First-principles data

BaCuF4 [Cmc21], -1.5% biaxial strain in the (001) plane
functional: rSCAN
largest spin moment on one atom: 0.780 μB